{"formula": "monoclinic Cr2Ga2Se5S", "sg": "Cm", "xc": "r2SCAN+rVV10", "net spin moment [μB per atom]": 0.60}
{"formula": "trigonal Rh2Co3Ni", "sg": "P3m1", "xc": "r²SCAN", "net spin moment [μB per atom]": 1.25}
{"formula": "RbRuF6", "sg": "R-3m", "case": "(11-20) surface, 11.7 Å film", "xc": "r2SCAN+D3(BJ)-ATM", "net spin moment [μB per atom]": 0.38}
{"formula": "cubic RhPtNiGa", "sg": "F-43m", "xc": "PBEsol", "net spin moment [μB per atom]": 0.23}
{"formula": "hexagonal Dy3PdIn5", "sg": "P-62m", "xc": "r²SCAN", "net spin moment [μB per atom]": 1.59}
{"formula": "tetragonal Co3Zn(1 1 0) surface", "sg": "P4/mmm", "case": "slab thickness = 8.9 Å", "xc": "r²SCAN", "net spin moment [μB per atom]": 1.31}
{"formula": "RbTbS2", "sg": "R-3m", "xc": "PBEsol", "net spin moment [μB per atom]": 1.50}
{"formula": "GdPdSb", "sg": "P63mc", "case": "(10-10) surface, 15.8 Å film", "xc": "r²SCAN", "net spin moment [μB per atom]": 2.34}